formula, system, functional, remark, ⁶⁷Zn NQCC (C_Q) [MHz]
"a-InGaZnO₄ (low density, 5.53 g/cc)", "Zn atom (bonded to 4 O; to 5 O without the defect; 3.79 Å from the defect) at an O vacancy holding one H (charge -1; as H on metal; the missing O was bonded to 2 In and 1 Ga; nearest metals In at 1.4 Å, In at 2.1 Å, Ga at 2.7 Å, Ga at 3.2 Å and Zn at 3.2 Å)", HSE06 on r2SCAN geometries, "such values missed their lab check; a learned potential made the glass; it may ionize in a larger cell; metals trap two of the electrons, and in HSE06 such forms are almost never as stable as charge +1", -21.6